DFT results

1. Ni3CuGe3Si in Pm, No. 6: GGA-PBEsol B0 141 GPa
2. CrTe in P4/nmm, No. 129: r²SCAN+rVV10 calculated Eg (freestanding monolayer) 0.00 eV
3. PbSnTe2 in P4/mmm: HSE calculated minimum vertical gap between the valence and conduction bands 0.28 eV
4. Be3WN4 in P-43m, No. 215: r²SCAN ΔHf -0.95 eV/atom
5. TaSiO4 in P3: r²SCAN calculated VBM–CBM gap 1.21 eV
6. Lu2CuMnO5 in P-6m2, No. 187: r²SCAN+U theoretical density 7.70 g/cm3, energy relative to competing phases 88 meV atom⁻¹
7. CuScGaO4 in R3m, No. 160: r²SCAN+U (remark: the magnetic order is undecided) maximum on-site magnetic moment 0.73 μ_B, saturation magnetization 0.15 T, magnetic energy difference ΔE = E_other − EFM (lowest-energy other order) 0.0 meV per magnetic atom
8. Mn2Al9 in Cmcm, No. 63: r²SCAN net magnetic moment μ 0.00 μB per atom
9. MoMnIr6 in P-6m2: r²SCAN+rVV10 average volume per atom 14.1 Å3/atom
10. GdCu2O4 in C2/c: r²SCAN+U net magnetic moment μ 0.00 μB per atom
11. Li7O3 in P-3m1: r²SCAN ΔHf -1.77 eV/atom
12. VWN3 in R-3: r²SCAN+rVV10 calculated VBM–CBM gap 0.00 eV